DFT results

1. InGaZnO₄ (amorphous), O atom (neighbours Ga at 1.84 Å (which has 4 O), Ga at 1.85 Å (4 O), In at 2.21 Å (6 O)), melt-quench model no. 8, without defects, 1 eV smearing, energy calibration from the experimental ZnO peak position: LAK with a full core hole on r2SCAN geometries (remark: such values missed their lab check; a learned potential made the glass) oxygen K-edge XAS onset (0.25 Mb cross-section threshold) 532.51 eV, normalized first moment of the O K-edge XAS spectrum over 528–548 eV 538.29 eV, position of the 1st of 2 absorption peaks at the O K edge 535.0 eV, absorption peak position E_peak at the O K edge (peak 2 of 2) 545.5 eV